Simulation summary

Task: estimate the HSE06 result for a (11-20)-oriented surface of InSnSb (R3m) (8.5 Å film).
Answer: theoretical bandgap 0.00 eV